Simulation summary

Within r2SCAN, an O atom (bonded to 2 In and 2 Zn; 2.73 Å from the defect) at interstitial H (charge -1; as H on metal; nearest metals Zn at 1.7 Å, Zn at 1.7 Å, Ga at 2.2 Å, In at 2.8 Å and In at 3.0 Å) in amorphous InGaZnO4 (remark: not checked against measurements; a learned potential made the glass; usually not the lowest form at this charge; without the cell's charged background, about 0.2 eV higher per unit of positive charge; with the core hole its sign may differ) is found to have an initial-state ΔBE(O 1s) vs. the O mean in the defect-free film of -0.05 eV and an initial-state O 1s core-level binding energy shift relative to the same atom in the defect-free structure of -0.30 eV.
An O atom (bonded to 3 Ga; 3.50 Å from the defect) at an O vacancy (charge 0; the missing O was bonded to 3 Ga; nearest metals Ga at 1.6 Å, Ga at 1.6 Å, Ga at 1.9 Å, Ga at 3.4 Å and Ga at 3.5 Å) in Ga2O3 in the amorphous phase was studied in r2SCAN (remark: not checked against measurements; a learned potential made the glass; with the core hole its sign may differ), where its initial-state ΔBE(O 1s) vs. the O mean in the defect-free film equals -0.17 eV and its initial-state O 1s core-level binding energy shift relative to the same atom in the defect-free structure equals -0.17 eV.
An O atom (bonded to 1 Ga and 2 Zn; 1.52 Å from the defect) at interstitial H (charge +1; as a hydroxyl; nearest metals Ga at 2.4 Å, Ga at 2.5 Å, Ga at 2.5 Å, Zn at 2.6 Å and Zn at 2.7 Å) in a-Ga-Zn-O (cation ratio Ga:Zn = 1:1) was studied in r2SCAN (remark: not checked against measurements; a learned potential made the glass; without the cell's charged background, about 0.2 eV higher per unit of positive charge; with the core hole its sign may differ), where its initial-state ΔBE(O 1s) vs. the O mean in the defect-free film equals 0.60 eV and its initial-state O 1s core-level binding energy shift relative to the same atom in the defect-free structure equals 0.82 eV.
An O atom (bonded to 2 In and 1 Ga; 2.68 Å from the defect) at an O vacancy holding two H (charge 0; as two H on metals; the missing O was bonded to 2 Ga and 1 Zn; nearest metals Ga at 1.9 Å, Zn at 1.9 Å, Ga at 2.2 Å, Ga at 2.8 Å and In at 3.6 Å) in amorphous 2:1:1 indium-gallium-zinc oxide was studied in r2SCAN (remark: not checked against measurements; a learned potential made the glass; includes a lasting rearrangement of the glass; with the core hole its sign may differ), where its initial-state ΔBE(O 1s) vs. the O mean in the defect-free film equals -0.10 eV and its initial-state O 1s core-level binding energy shift relative to the same atom in the defect-free structure equals 0.11 eV.
An O atom (bonded to 4 Zn; 2.50 Å from the defect) at an O vacancy holding one H (charge -1; as H on metal; the missing O was bonded to 4 Zn; nearest metals Zn at 1.7 Å, Zn at 2.1 Å, Zn at 2.2 Å, Zn at 2.7 Å and Ga at 3.1 Å) in a-Ga-Zn-O (cation ratio Ga:Zn = 1:5) was studied in r2SCAN (remark: not checked against measurements; a learned potential made the glass; it may ionize in a larger cell; metals trap two of the electrons, and in HSE06 such forms are almost never as stable as charge +1; without the cell's charged background, about 0.2 eV higher per unit of positive charge; with the core hole its sign may differ), where its initial-state ΔBE(O 1s) vs. the O mean in the defect-free film equals 0.04 eV and its initial-state O 1s core-level binding energy shift relative to the same atom in the defect-free structure equals -0.04 eV.
Within r2SCAN, an O atom (bonded to 2 In and 2 Zn; 3.02 Å from the defect) at interstitial H (charge -1; as a hydroxyl; nearest metals Zn at 2.4 Å, Zn at 2.5 Å, In at 2.6 Å, In at 2.6 Å and In at 2.8 Å) in a-In-Zn-O (cation ratio In:Zn = 1:2) (remark: not checked against measurements; a learned potential made the glass; it may ionize in a larger cell; metals trap two of the electrons, and in HSE06 such forms are almost never as stable as charge +1; includes a lasting rearrangement of the glass; without the cell's charged background, about 0.2 eV higher per unit of positive charge; with the core hole its sign may differ) is found to have an initial-state ΔBE(O 1s) vs. the O mean in the defect-free film of 0.01 eV and an initial-state O 1s core-level binding energy shift relative to the same atom in the defect-free structure of -0.03 eV.
Within r2SCAN, an O atom (bonded to 3 Ga; 3.72 Å from the defect) at an O vacancy holding two H (charge 0; as two H on metals; the missing O was bonded to 1 In and 2 Ga; nearest metals Ga at 1.9 Å, In at 2.4 Å, In at 3.1 Å, Ga at 3.3 Å and Ga at 3.4 Å) in a-In-Ga-O (cation ratio In:Ga = 1:2) (remark: not checked against measurements; a learned potential made the glass; includes a lasting rearrangement of the glass; with the core hole its sign may differ) is found to have an initial-state ΔBE(O 1s) vs. the O mean in the defect-free film of -0.30 eV and an initial-state O 1s core-level binding energy shift relative to the same atom in the defect-free structure of -0.14 eV.
An O atom (neighbours Zn at 1.98 Å (which has 4 O), Zn at 2.00 Å (4 O), In at 2.09 Å (5 O), Zn at 2.16 Å (5 O); 2.48 Å from the defect) at interstitial H (charge -1; as H on metal; nearest metals Zn at 1.5 Å, Zn at 1.9 Å, Zn at 2.3 Å, In at 2.7 Å and Zn at 3.3 Å) in amorphous 2:1:2 indium-gallium-zinc oxide was studied in r2SCAN (remark: not checked against measurements; a learned potential made the glass; usually not the lowest form at this charge; includes a lasting rearrangement of the glass; without the cell's charged background, about 0.2 eV higher per unit of positive charge; with the core hole its sign may differ), where its initial-state ΔBE(O 1s) vs. the O mean in the defect-free film equals -0.44 eV and its initial-state O 1s core-level binding energy shift relative to the same atom in the defect-free structure equals -0.87 eV.
Within r2SCAN, an O atom (bonded to 2 In, 1 Ga and 1 Zn; 2.51 Å from the defect) at interstitial H (charge +1; as a hydroxyl; nearest metals In at 2.6 Å, Ga at 2.6 Å, In at 2.8 Å, In at 3.1 Å and In at 3.1 Å) in amorphous 3:2:1 indium-gallium-zinc oxide (remark: not checked against measurements; a learned potential made the glass; includes a lasting rearrangement of the glass; without the cell's charged background, about 0.2 eV higher per unit of positive charge; with the core hole its sign may differ) is found to have an initial-state ΔBE(O 1s) vs. the O mean in the defect-free film of -0.53 eV and an initial-state O 1s core-level binding energy shift relative to the same atom in the defect-free structure of -0.14 eV.
Within r2SCAN, an O atom (neighbours Ga at 1.82 Å (which has 4 O), Ga at 1.83 Å (4 O), In at 2.20 Å (6 O)) in amorphous 4:2:3 indium-gallium-zinc oxide (quenched structure 3, no defects) (remark: not checked against measurements; a learned potential made the glass) is found to have an initial-state ΔBE(O 1s) vs. the O mean in the defect-free film of -0.41 eV.
An O atom (bonded to 1 In and 2 Zn; 3.74 Å from the defect) at an O vacancy holding one H (charge -1; as H on metal; the missing O was bonded to 1 Ga and 2 Zn; nearest metals Ga at 1.8 Å, Zn at 2.0 Å, Zn at 2.6 Å, Zn at 3.2 Å and Zn at 3.7 Å) in amorphous 1:1:2 indium-gallium-zinc oxide was studied in r2SCAN (remark: not checked against measurements; a learned potential made the glass; it may ionize in a larger cell; metals trap two of the electrons, and in HSE06 such forms are almost never as stable as charge +1; includes a lasting rearrangement of the glass; without the cell's charged background, about 0.2 eV higher per unit of positive charge; with the core hole its sign may differ), where its initial-state ΔBE(O 1s) vs. the O mean in the defect-free film equals -0.46 eV and its initial-state O 1s core-level binding energy shift relative to the same atom in the defect-free structure equals 0.02 eV.
An O atom (bonded to 1 Ga and 2 Zn; 2.67 Å from the defect) at an O vacancy holding one H (charge +1; as H on metal; the missing O was bonded to 1 In and 3 Ga; nearest metals Ga at 1.6 Å, Ga at 2.3 Å, In at 2.4 Å, Ga at 2.5 Å and Ga at 3.1 Å) in amorphous In-Ga-Zn oxide (In:Ga:Zn = 1:3:2) was studied in r2SCAN (remark: not checked against measurements; a learned potential made the glass; without the cell's charged background, about 0.2 eV higher per unit of positive charge; with the core hole its sign may differ), where its initial-state ΔBE(O 1s) vs. the O mean in the defect-free film equals -0.15 eV and its initial-state O 1s core-level binding energy shift relative to the same atom in the defect-free structure equals -0.02 eV.